Simulation summary

formula; case; method; remark; F-P separation at the saddle point (bond broken in the reaction) [Å]; lower bound on the imaginary-mode wavenumber of the transition state [1/cm]
adsorbate-free m-HfO₂(1̄11); etch step PF3(g) → F (on 1 Hf) + PF2 (on 2 Hf and 1 O) (PF3 breaking its P-F bond), simulation cell with a 1.31 nm² cross-section parallel to the surface; r²SCAN+rVV10; the saddle covers only a later part of the step; 2.21; 76